Q: What does ωB97M-V/SMD//B3LYP-D4 give for the oxidation of the Ge-H bond in the SiGe cluster model Ge(GeH3)(SiH3)2-H by aqueous peracetic acid (3 further explicit waters, etchant at 1 mol/L, one-step oxidation) (remark: this method missed its lab check; B3LYP-D4 and ωB97M-V disagree, so the saddle may be misplaced; probably too high, as this functional overestimates saddles with a long O-O bond; ωB97M-V's barriers for Ge and SiGe are far above those from measured etch rates)?
A: The ΔG‡ at 25 °C (maximum rise in G from the reactants or any prior minimum) is 119.6 kJ mol⁻¹, the log₁₀(k_TST/s⁻¹) per bond (25 °C, [etchant] = 1 M) is -8.2 and the decimal logarithm of the second-order Eyring rate coefficient per bond in dm³ mol⁻¹ s⁻¹ at 25 °C and infinite dilution is -8.2.